Calculations on Sc3Zn2Al intermetallic (space group Cmmm, No. 65) with r²SCAN (remark: metallic, and in good metals electrons carry most of the heat) yield a B/G of 1.85, a longitudinal acoustic velocity of 5.70 km s⁻¹, a transverse elastic wave velocity vt of 3.19 km s⁻¹, an average sound velocity of 3.55 km s⁻¹, a Debye temperature (ΘD) of 398 K and a lower limit of lattice thermal conductivity of 0.95 W/m·K.
Calculations on CoPd2Te2 (cobalt palladium telluride) (space group Ibam, No. 72) with r²SCAN (remark: metallic, and in good metals electrons carry most of the heat) yield a B/G of 2.45, a longitudinal acoustic velocity of 4.00 km s⁻¹, a transverse elastic wave velocity vt of 2.06 km s⁻¹, an average sound velocity of 2.31 km s⁻¹, a Debye temperature (ΘD) of 260 K and a lower limit of lattice thermal conductivity of 0.65 W/m·K.
Calculations on LaPdCrO6 (lanthanum palladium chromium oxide) (space group P-31c, No. 163) with r²SCAN yield a B/G of 3.13, a longitudinal acoustic velocity of 6.13 km s⁻¹, a transverse elastic wave velocity vt of 2.90 km s⁻¹, an average sound velocity of 3.27 km s⁻¹, a Debye temperature (ΘD) of 416 K and a lower limit of lattice thermal conductivity of 1.2 W/m·K.
Calculations on PdPt2Cu3 intermetallic (space group P4/mmm, No. 123) with r²SCAN (remark: metallic, and in good metals electrons carry most of the heat) yield a B/G of 3.36, a longitudinal acoustic velocity of 4.43 km s⁻¹, a transverse elastic wave velocity vt of 2.05 km s⁻¹, an average sound velocity of 2.30 km s⁻¹, a Debye temperature (ΘD) of 289 K and a lower limit of lattice thermal conductivity of 0.84 W/m·K.
With r²SCAN, we obtain for ZrTiAu6 intermetallic (space group C2/m, No. 12) (remark: metallic, and in good metals electrons carry most of the heat) a B/G of 4.00, a longitudinal acoustic velocity of 3.67 km s⁻¹, a transverse elastic wave velocity vt of 1.59 km s⁻¹, an average sound velocity of 1.80 km s⁻¹, a Debye temperature (ΘD) of 205 K and a lower limit of lattice thermal conductivity of 0.56 W/m·K.
With r²SCAN, we obtain for PtAuAl2 intermetallic (space group P4mm, No. 99) (remark: metallic, and in good metals electrons carry most of the heat) a B/G of 2.52, a longitudinal acoustic velocity of 4.39 km s⁻¹, a transverse elastic wave velocity vt of 2.23 km s⁻¹, an average sound velocity of 2.50 km s⁻¹, a Debye temperature (ΘD) of 297 K and a lower limit of lattice thermal conductivity of 0.78 W/m·K.
Calculations on Y2ScAg intermetallic (space group Imm2, No. 44) with r²SCAN (remark: metallic, and in good metals electrons carry most of the heat) yield a B/G of 1.75, a longitudinal acoustic velocity of 4.29 km s⁻¹, a transverse elastic wave velocity vt of 2.44 km s⁻¹, an average sound velocity of 2.72 km s⁻¹, a Debye temperature (ΘD) of 271 K and a lower limit of lattice thermal conductivity of 0.57 W/m·K.
With r2SCAN+rVV10, we obtain for Ag3GeTe4 (space group I-42m) (remark: metallic, and in good metals electrons carry most of the heat) a B/G of 5.07, a longitudinal acoustic velocity of 3.17 km s⁻¹, a transverse elastic wave velocity vt of 1.25 km s⁻¹, an average sound velocity of 1.42 km s⁻¹, a Debye temperature (ΘD) of 135 K and a lower limit of lattice thermal conductivity of 0.32 W/m·K.
With r2SCAN+rVV10, we obtain for PaBr4 (protactinium bromide) (space group I41/amd, No. 141) a B/G of 1.86, a longitudinal acoustic velocity of 3.24 km s⁻¹, a transverse elastic wave velocity vt of 1.81 km s⁻¹, an average sound velocity of 2.02 km s⁻¹, a Debye temperature (ΘD) of 191 K and a lower limit of lattice thermal conductivity of 0.39 W/m·K.
With r2SCAN+U+rVV10, we obtain for Rb3Mn2Br7 (rubidium manganese bromide) (space group I4/mmm, No. 139) a B/G of 2.38, a longitudinal acoustic velocity of 3.07 km s⁻¹, a transverse elastic wave velocity vt of 1.59 km s⁻¹, an average sound velocity of 1.78 km s⁻¹, a Debye temperature (ΘD) of 167 K and a lower limit of lattice thermal conductivity of 0.34 W/m·K.
With r²SCAN, we obtain for Mn2Ni (space group Pnma) (remark: metallic, and in good metals electrons carry most of the heat) a B/G of 1.96, a longitudinal acoustic velocity of 5.15 km s⁻¹, a transverse elastic wave velocity vt of 2.84 km s⁻¹, an average sound velocity of 3.16 km s⁻¹, a Debye temperature (ΘD) of 401 K and a lower limit of lattice thermal conductivity of 1.1 W/m·K.
With r²SCAN, we obtain for La3CuZn3 (space group Imm2) (remark: metallic, and in good metals electrons carry most of the heat) a B/G of 3.48, a longitudinal acoustic velocity of 3.10 km s⁻¹, a transverse elastic wave velocity vt of 1.41 km s⁻¹, an average sound velocity of 1.59 km s⁻¹, a Debye temperature (ΘD) of 163 K and a lower limit of lattice thermal conductivity of 0.39 W/m·K.
Calculations on Ca3Si2N2 (space group P21/m, No. 11) with r²SCAN (remark: metallic, and in good metals electrons carry most of the heat) yield a B/G of 1.63, a longitudinal acoustic velocity of 6.86 km s⁻¹, a transverse elastic wave velocity vt of 3.99 km s⁻¹, an average sound velocity of 4.42 km s⁻¹, a Debye temperature (ΘD) of 498 K and a lower limit of lattice thermal conductivity of 1.2 W/m·K.
With r²SCAN, we obtain for PdInTaO6 (palladium indium tantalum oxide) (space group P42nm, No. 102) a B/G of 2.46, a longitudinal acoustic velocity of 6.53 km s⁻¹, a transverse elastic wave velocity vt of 3.35 km s⁻¹, an average sound velocity of 3.75 km s⁻¹, a Debye temperature (ΘD) of 492 K and a lower limit of lattice thermal conductivity of 1.4 W/m·K.
With r²SCAN, we obtain for Mg5Zn4Al4 (space group I4/m) (remark: metallic, and in good metals electrons carry most of the heat) a B/G of 2.58, a longitudinal acoustic velocity of 5.19 km s⁻¹, a transverse elastic wave velocity vt of 2.62 km s⁻¹, an average sound velocity of 2.94 km s⁻¹, a Debye temperature (ΘD) of 334 K and a lower limit of lattice thermal conductivity of 0.84 W/m·K.
With r²SCAN, we obtain for Cr5Ir (space group P4/mmm) (remark: metallic, and in good metals electrons carry most of the heat) a B/G of 1.13, a longitudinal acoustic velocity of 5.36 km s⁻¹, a transverse elastic wave velocity vt of 3.42 km s⁻¹, an average sound velocity of 3.76 km s⁻¹, a Debye temperature (ΘD) of 474 K and a lower limit of lattice thermal conductivity of 1.2 W/m·K.